Calculated properties

When interstitial nitrogen just below the silicon-terminated (10-12) surface of NbSi2 (the most weakly bound atom of an adsorbed layer of 9.8 N atoms/nm² (10 per cell), with the others left on the surface, most stable site up to 2.15 Å deep) is calculated with BEEF-vdW on rescaled rev-vdW-DF2 geometries (remark: the same calculation in rev-vdW-DF2 missed its lab check on pure metals; the layer reconstructs the surface, and other reconstructions may be lower), the E − E(N on surface) is -0.11 eV.
We ran r2SCAN+rVV10 on rescaled rev-vdW-DF2 geometries on an interstitial N atom beneath the tetragonal WSi2(112) surface with Si termination (the most weakly bound atom of an adsorbed layer of 9.7 N atoms/nm² (8 per cell), with the others left on the surface, most stable site up to 2.15 Å deep) (remark: the same calculation in rev-vdW-DF2 missed its lab check on pure metals; the layer reconstructs the surface, and other reconstructions may be lower; reference state: metastable, as a structure with one of the layer's atoms under the surface lies lower) and found that its E − E(N on surface) is 0.35 eV.
We ran RPBE on rescaled rev-vdW-DF2 geometries on N in a subsurface interstitial site below the Si-terminated (011) face of RhSi in the MnP structure (axes b < a < c, the most weakly bound atom of an adsorbed layer of 10.1 N atoms/nm² (8 per cell), with the others left on the surface, most stable site up to 2.15 Å deep) (remark: the same calculation in rev-vdW-DF2 missed its lab check on pure metals; a whole plane shifted sideways, so it may depend on the slab's size; in this small cell a structure with slid planes lies lower; reference state: metastable, as a structure with a displaced host atom lies over 1 eV lower) and found that its E − E(N on surface) is 0.07 eV.
When subsurface interstitial N under the ferromagnetic Ni(111) surface (the most weakly bound atom of an adsorbed layer of 4.2 N atoms/nm² (2 per cell), with the others left on the surface, most stable site 2.15 to 4.3 Å deep) is calculated with rev-vdW-DF2 (remark: this method missed its lab check on pure metals), the E − E(N on surface) is 0.76 eV.
We ran BEEF-vdW on rescaled rev-vdW-DF2 geometries on N occupying an interstitial site under the Si-terminated (10-11) surface of hex-MoSi2 (the most weakly bound atom of an adsorbed layer of 9.8 N atoms/nm² (7 per cell), with the others left on the surface, most stable site up to 2.15 Å deep) (remark: the same calculation in rev-vdW-DF2 missed its lab check on pure metals; the layer reconstructs the surface, and other reconstructions may be lower; a whole plane shifted sideways, so it may depend on the slab's size) and found that its E − E(N on surface) is -0.08 eV.